Q: What does r2SCAN meta-GGA give for H2MgO10P2Sb2 (P1, no. 1)?
A: The volume per atom is 12.9 A^3/atom.